- amorphous SiO2 with a methylated surface, used as a model of SiOCH, having 2.8 Si-CH3 and 1.4 OH per square nanometer, pinacolborane adsorbed, in-plane cell area 1.45 nm², pressure of the gas 10 Pa: transition-state theory on rev-vdW-DF2//r²SCAN+rVV10 (remark: not checked against measurements; one patch of a glass that a learned potential made; the slab may have a lower form) log10 of the fractional coverage of physisorbed or chemisorbed intact molecules in equilibrium with the gas at 250 °C, not counting reactions -7.3